Task: estimate the TASK result for substitutional N on an O site near the amorphous Al$_2$O$_3$/amorphous InGaZn$_4$O$_7$ interface (2.3 Å from interface 1 in a-Al$_2$O$_3$, coordinated by 4 Al) (remark: one site in one model; the glass itself may hold the carrier; includes a wider rearrangement of the stack; not converged with the cell's size; the same calculation in HSE06 missed its lab check).
Answer: (+4/0) charge transition level above the VBM of amorphous InGaZn$_4$O$_7$ 0.81 eV